r²SCAN with semicore states run on amorphous 10:1:1 indium-gallium-zinc oxide, O atom (bonded to 2 In, 1 Ga and 1 Zn at 1.95 to 2.33 Å), defect-free quenched configuration #2 (remark: such values missed their lab check; a learned potential made the glass) finished: oxygen-17 quadrupolar coupling C_Q = 2.76 MHz
HSE06 on r²SCAN geometries run on InGaZnO4 in the amorphous phase, O atom (bonded to 1 In, 1 Ga and 1 Zn; 3.56 Å from the defect) at an O vacancy (charge +2; the missing O was bonded to 1 Ga and 2 Zn; nearest metals Zn at 2.3 Å, Zn at 3.0 Å, Ga at 3.4 Å, Zn at 3.5 Å and Ga at 3.6 Å) (remark: such values missed their lab check; a learned potential made the glass; includes a lasting rearrangement of the glass) finished: oxygen-17 quadrupolar coupling C_Q = 4.16 MHz
LAK on r²SCAN geometries run on amorphous In-Ga-Zn oxide (In:Ga:Zn = 1:1:2), O atom (bonded to 1 In and 2 Ga; 2.85 Å from the defect) at interstitial H (charge +1; as a hydroxyl; nearest metals Ga at 2.3 Å, Zn at 2.4 Å, Ga at 2.7 Å, Zn at 2.9 Å and Ga at 3.6 Å) (remark: such values missed their lab check; a learned potential made the glass) finished: oxygen-17 quadrupolar coupling C_Q = 5.59 MHz
LAK on r²SCAN geometries run on amorphous 4:1:1 indium-gallium-zinc oxide, O atom (bonded to 3 In; 3.18 Å from the defect) at an O vacancy (charge +2; the missing O was bonded to 3 In and 1 Zn; nearest metals Zn at 2.1 Å, In at 2.4 Å, In at 2.7 Å, In at 2.8 Å and Ga at 3.2 Å) (remark: such values missed their lab check; a learned potential made the glass; includes a lasting rearrangement of the glass) finished: oxygen-17 quadrupolar coupling C_Q = 5.55 MHz
HSE06 on r²SCAN geometries run on a-InGaO (In:Ga = 3:1), O atom (bonded to 2 In and 1 Ga; 3.58 Å from the defect) at interstitial H (charge +1; as a hydroxyl; nearest metals In at 2.6 Å, In at 2.7 Å, In at 2.8 Å, In at 2.9 Å and In at 3.0 Å) (remark: such values missed their lab check; a learned potential made the glass; includes a lasting rearrangement of the glass) finished: oxygen-17 quadrupolar coupling C_Q = 4.96 MHz
r²SCAN run on amorphous 5:1:3 indium-gallium-zinc oxide, O atom (bonded to 2 In and 2 Zn; 3.45 Å from the defect) at an O vacancy holding one H (charge -1; as H on metal; the missing O was bonded to 1 Ga and 2 Zn; nearest metals In at 1.6 Å, In at 1.8 Å, Zn at 1.9 Å, Zn at 3.5 Å and In at 3.6 Å) (remark: such values missed their lab check; a learned potential made the glass; it may ionize in a larger cell; metals trap two of the electrons, and in HSE06 such forms are almost never as stable as charge +1) finished: oxygen-17 quadrupolar coupling C_Q = -2.47 MHz, electric-field-gradient (EFG) asymmetry η = 0.60
HSE06 on r²SCAN geometries run on amorphous 2:1:1 indium-gallium-zinc oxide, O atom (neighbours In at 2.08 Å (which has 5 O), In at 2.16 Å (6 O), In at 2.19 Å (6 O); 2.93 Å from the defect) at an O vacancy holding one H (charge -1; as H on metal; the missing O was bonded to 1 In and 2 Ga; nearest metals Ga at 1.8 Å, In at 2.1 Å, Ga at 2.7 Å, In at 3.2 Å and Zn at 3.3 Å) (remark: such values missed their lab check; a learned potential made the glass; it may ionize in a larger cell; metals trap two of the electrons, and in HSE06 such forms are almost never as stable as charge +1; includes a lasting rearrangement of the glass; the sign means little, as η is near 1) finished: oxygen-17 quadrupolar coupling C_Q = 5.76 MHz, electric-field-gradient (EFG) asymmetry η = 0.98
LAK on r²SCAN geometries run on amorphous In-Ga-Zn oxide (In:Ga:Zn = 3:1:1), O atom (bonded to 1 In, 1 Ga and 1 Zn; 3.16 Å from the defect) at an O vacancy (charge 0; the missing O was bonded to 2 In and 2 Zn; nearest metals In at 1.7 Å, Zn at 2.1 Å, In at 2.2 Å, Zn at 2.6 Å and Ga at 3.2 Å) (remark: such values missed their lab check; a learned potential made the glass) finished: oxygen-17 quadrupolar coupling C_Q = 4.30 MHz
LAK on r²SCAN geometries run on a-InZnO (In:Zn = 5:1), O atom (bonded to 3 In and 1 Zn; 3.64 Å from the defect) at an O vacancy (charge 0; the missing O was bonded to 4 In; nearest metals In at 2.0 Å, In at 2.1 Å, In at 2.3 Å, In at 2.4 Å and In at 3.5 Å) (remark: such values missed their lab check; a learned potential made the glass; it may ionize in a larger cell) finished: oxygen-17 quadrupolar coupling C_Q = -2.25 MHz
LAK on r²SCAN geometries run on a-InGaO (In:Ga = 1:1), O atom (bonded to 3 In and 1 Ga; 3.35 Å from the defect) at interstitial H (charge +1; as a hydroxyl; nearest metals Ga at 2.4 Å, In at 2.7 Å, Ga at 3.0 Å, Ga at 3.0 Å and In at 3.1 Å) (remark: such values missed their lab check; a learned potential made the glass) finished: oxygen-17 quadrupolar coupling C_Q = -2.60 MHz
r²SCAN run on amorphous 3:1:2 indium-gallium-zinc oxide, O atom (bonded to 3 In; 2.94 Å from the defect) at interstitial H (charge +1; as a hydroxyl; nearest metals In at 2.6 Å, In at 2.7 Å, Ga at 2.9 Å, In at 3.0 Å and Ga at 3.1 Å) (remark: such values missed their lab check; a learned potential made the glass) finished: oxygen-17 quadrupolar coupling C_Q = 4.43 MHz, electric-field-gradient (EFG) asymmetry η = 0.73
LAK on r²SCAN geometries run on In2O3 in the amorphous phase, O atom (bonded to 3 In; 3.96 Å from the defect) at interstitial H (charge -1; as H on metal; nearest metals In at 2.0 Å, In at 2.0 Å, In at 2.6 Å, In at 2.8 Å and In at 3.4 Å) (remark: such values missed their lab check; a learned potential made the glass; usually not the lowest form at this charge) finished: oxygen-17 quadrupolar coupling C_Q = 3.15 MHz
LAK on r²SCAN geometries run on a-InZnO (In:Zn = 1:1), O atom (bonded to 1 In and 3 Zn; 2.73 Å from the defect) at an O vacancy (charge +2; the missing O was bonded to 1 In and 3 Zn; nearest metals Zn at 1.9 Å, In at 2.1 Å, Zn at 2.2 Å, Zn at 3.1 Å and Zn at 3.2 Å) (remark: such values missed their lab check; a learned potential made the glass) finished: oxygen-17 quadrupolar coupling C_Q = 2.71 MHz
r²SCAN run on a-GaZnO (Ga:Zn = 1:5), O atom (bonded to 1 Ga and 3 Zn at 1.92 to 2.08 Å), defect-free quenched configuration #1 (remark: such values missed their lab check; a learned potential made the glass) finished: oxygen-17 quadrupolar coupling C_Q = 2.08 MHz, electric-field-gradient (EFG) asymmetry η = 0.45
r²SCAN run on amorphous 1:4:1 indium-gallium-zinc oxide, O atom (bonded to 1 In and 3 Ga; to 1 In and 2 Ga without the defect; 2.70 Å from the defect) at an O vacancy (charge +2; the missing O was bonded to 1 In and 2 Ga; nearest metals Ga at 2.1 Å, Ga at 2.3 Å, Ga at 2.5 Å, In at 2.9 Å and Ga at 2.9 Å) (remark: such values missed their lab check; a learned potential made the glass) finished: oxygen-17 quadrupolar coupling C_Q = 4.52 MHz, electric-field-gradient (EFG) asymmetry η = 0.63
HSE06 on r²SCAN geometries run on amorphous 1:3:6 indium-gallium-zinc oxide, O atom (bonded to 1 Ga and 3 Zn; 2.78 Å from the defect) at interstitial H (charge -1; as a hydroxyl; nearest metals Zn at 2.5 Å, Zn at 2.5 Å, Zn at 2.6 Å, Zn at 2.8 Å and Zn at 3.0 Å) (remark: such values missed their lab check; a learned potential made the glass; it may ionize in a larger cell; metals trap two of the electrons, and in HSE06 such forms are almost never as stable as charge +1; the sign means little, as η is near 1) finished: oxygen-17 quadrupolar coupling C_Q = 2.82 MHz
HSE06 on r²SCAN geometries run on amorphous 1:3:2 indium-gallium-zinc oxide, O atom (of a hydroxyl; neighbours Zn at 2.07 Å (which has 4 O), In at 2.12 Å (5 O); H at 0.974 Å; 0.97 Å from the defect) at interstitial H (charge +1; as a hydroxyl; nearest metals Zn at 2.4 Å, Zn at 2.5 Å, In at 2.6 Å, Ga at 2.6 Å and In at 2.7 Å) (remark: such values missed their lab check; a learned potential made the glass) finished: oxygen-17 quadrupolar coupling C_Q = -5.54 MHz, electric-field-gradient (EFG) asymmetry η = 0.35
LAK on r²SCAN geometries run on amorphous 4:2:3 indium-gallium-zinc oxide, O atom (bonded to 3 In; 3.65 Å from the defect) at an O vacancy (charge +2; the missing O was bonded to 1 In, 1 Ga and 1 Zn; nearest metals Zn at 2.1 Å, Ga at 2.4 Å, In at 2.5 Å, In at 3.0 Å and Zn at 3.0 Å) (remark: such values missed their lab check; a learned potential made the glass) finished: oxygen-17 quadrupolar coupling C_Q = 3.72 MHz
HSE06 on r²SCAN geometries run on amorphous 5:1:6 indium-gallium-zinc oxide, O atom (bonded to 2 In and 2 Zn; 3.37 Å from the defect) at an O vacancy (charge 0; the missing O was bonded to 1 In and 3 Zn; nearest metals In at 1.5 Å, Zn at 1.8 Å, Zn at 1.9 Å, Zn at 2.6 Å and Zn at 3.0 Å) (remark: such values missed their lab check; a learned potential made the glass) finished: oxygen-17 quadrupolar coupling C_Q = 2.83 MHz
HSE06 on r²SCAN geometries run on amorphous In-Ga-Zn oxide (In:Ga:Zn = 3:2:1), O atom (bonded to 3 Ga; to 1 In and 2 Ga without the defect; 3.52 Å from the defect) at interstitial H (charge -1; as a hydroxyl; nearest metals In at 2.6 Å, In at 2.7 Å, In at 2.9 Å, In at 2.9 Å and Ga at 3.2 Å) (remark: such values missed their lab check; a learned potential made the glass; it may ionize in a larger cell; metals trap two of the electrons, and in HSE06 such forms are almost never as stable as charge +1; the sign means little, as η is near 1) finished: oxygen-17 quadrupolar coupling C_Q = -2.63 MHz
r²SCAN run on Ga2O3 in the amorphous phase, O atom (bonded to 3 Ga at 1.82 to 1.99 Å), defect-free quenched configuration #2 (remark: such values missed their lab check; a learned potential made the glass) finished: oxygen-17 quadrupolar coupling C_Q = 5.05 MHz, electric-field-gradient (EFG) asymmetry η = 0.74
r²SCAN run on amorphous In-Ga-Zn oxide (In:Ga:Zn = 2:3:1), O atom (bonded to 1 In, 1 Ga and 2 Zn at 1.90 to 2.15 Å), defect-free, quenched sample 2 (remark: such values missed their lab check; a learned potential made the glass) finished: oxygen-17 quadrupolar coupling C_Q = 2.88 MHz, electric-field-gradient (EFG) asymmetry η = 0.75
r²SCAN run on amorphous 2:1:2 indium-gallium-zinc oxide, O atom (bonded to 3 In and 1 Zn; 3.09 Å from the defect) at an O vacancy (charge +2; the missing O was bonded to 3 In; nearest metals In at 2.5 Å, In at 2.5 Å, In at 2.5 Å, In at 3.3 Å and Zn at 3.4 Å) (remark: such values missed their lab check; a learned potential made the glass; includes a lasting rearrangement of the glass) finished: oxygen-17 quadrupolar coupling C_Q = 2.08 MHz, electric-field-gradient (EFG) asymmetry η = 0.62
LAK on r²SCAN geometries run on a-InGaO (In:Ga = 1:2), O atom (bonded to 2 In and 1 Ga; 2.78 Å from the defect) at an O vacancy (charge 0; the missing O was bonded to 4 In; nearest metals In at 1.9 Å, In at 2.1 Å, In at 2.2 Å, Ga at 3.3 Å and In at 3.6 Å) (remark: such values missed their lab check; a learned potential made the glass) finished: oxygen-17 quadrupolar coupling C_Q = 5.19 MHz